Calculated properties

r2SCAN+rVV10 predicts that a loss peak (mostly the antisymmetric C-H stretch of CH3 bonded to Si) in the infrared difference spectrum (after less before, reacting groups only, field normal to the surface, 20 cm-1 line width) of the step O-SiMe3* + Al2Me6 → O-Al2Me5* + SiMe4 (earlier: SiMe3(NMe2) binds at O-H and loses NMe2 as HNMe2) on low-cristobalite SiO₂(101) (single-silanol coverage: 4.9 nm⁻²) (cell covering 1.6 square nanometres) (remark: not checked against measurements; the product may have lower forms) has an IR int. loss (normalized per cell, height-matched single line) of 8.2 km/mol.
r2SCAN+rVV10 predicts that a loss peak (mostly the Si-H stretch of SiH bonded to three Si) in the infrared difference spectrum (after less before, reacting groups only, field normal to the surface, 20 cm-1 line width) of the step Si-H* + Hf(MeCp)2Me(OMe) → Si-Hf(MeCp)2(OMe)* + CH4 on Si(100)-(2×1)-H phase with all dimers doubly occupied as H–Si–Si–H (cell covering 1.2 square nanometres) (remark: not checked against measurements; the product may have lower forms) has an IR int. loss (normalized per cell, height-matched single line) of 85 km/mol.